compound, space group, system, method, total energy per atom referenced to zero strain [meV per atom], mean in-plane stress σ_∥ (positive = tensile) [GPa]
cubic cadmium peroxide, "Pa-3, No. 205", -3.6% equibiaxial strain in (110), DFT (LDA), 17.36, -6.145